Computed values

| Formula | System | Functional | Remark | Polar displacement in the film's middle as a share of the bulk's (along the bulk's direction) [%] | Polar displacement of the cations relative to the anions in the film's middle (in-plane magnitude) [Å] | Polar displacement of the cations relative to the anions in the film's middle (toward the positive face) [Å] |
|---|---|---|---|---|---|---|
| polar o-phase (Pca21) HfO2 (101) film with 8 layers of metal ions and vacuum on both sides | polar axis c, with 1 × (O replaced by 2 F) on each face per 36 Å² cell | r2SCAN+rVV10 | not checked against measurements; it may have no barrier to the lower form; only metastable | 51 | 0.151 | 0.062 |